Crystal	Space group	Case	Functional	Remark	Result
Pd2Ag7	P-31m	(10-10) surface, 8.5 Å film	r2SCAN+SOC	-	E<sub>vac</sub> − E<sub>F</sub> 4.14 eV
monoclinic SSe<sub>7</sub>Ta<sub>2</sub>Zr<sub>2</sub>	Pm	dopants close together	r2SCAN+D3(BJ)	doubtful: the cell, or its vacuum, may be too small for this result	pair interaction energy (negative = attractive) 0.011 eV
monoclinic Be<sub>2</sub>HgS<sub>4</sub>Zn	Cm	-	PBEsol	without LO-TO splitting	highest phonon wavenumber at q = 0 (without LO–TO splitting) 579 1/cm
rhombohedral AlNV<sub>2</sub>	R-3m	neutral missing Al atom, periodic cell with 28 atoms	r2SCAN	-	density of electronic states g(E) within roughly 0.4 eV on either side of the Fermi level 0.887 states/eV per atom